Calculated properties

At the ωB97M-V//r²SCAN+rVV10 level, the reaction C2H2N3* + H* → triazole at a full inhibitor layer of 1,2,4-triazole (bound by triazole + OH* → C2H2N3* + H2O; 3.4 per nm²) on a-SiO₂ slab with 4.1 surface OH per nm² (1.45 nm² supercell) (remark: r2SCAN+rVV10 missed its lab check on layers' densities and losses; one patch of a glass that a learned potential made; the slab has a lower form) shows a reaction energy (to the separated products) of 2.05 eV. At the r²SCAN+rVV10//rev-vdW-DF2 level, the decomposition of surface-bound SiHCH₃ to surface-bound SiCH₃ and hydrogen adatom on Ru(0001) (remark: not checked against measurements; a bond is so stretched that an adsorbate may be little more than its pieces) shows a reaction energy (each species adsorbed separately) of -0.12 eV.